DFT results

α-Al2O3 in R-3c, C on Al's site next to a vacancy of Al, charge -1, spin 1/2, about C1 symmetry, nucleus: Al with 6 O at 1.83 to 1.98 Å, 1.93 Å from the atom with the most spin; HSE06 hybrid DFT (remark: the isotropic part lacks core polarization); principal ²⁷Al hyperfine value (smallest in size): -14.8 MHz; principal ²⁷Al hyperfine value (middle in size): -18.9 MHz; principal ²⁷Al hyperfine value (largest in size): -19.0 MHz
wurtzite aluminum nitride in No. 186, N self-interstitial (Nᵢ), charge -2, spin 1/2, about Cs symmetry, nucleus: Al with 5 N at 1.92 to 2.06 Å, 1.97 Å from the atom with the most spin; HSE06 hybrid DFT (remark: this charge is never the stable one; the isotropic part lacks core polarization); principal ²⁷Al hyperfine value (smallest in size): 1.65 MHz; principal ²⁷Al hyperfine value (middle in size): 2.06 MHz; principal ²⁷Al hyperfine value (largest in size): 16.7 MHz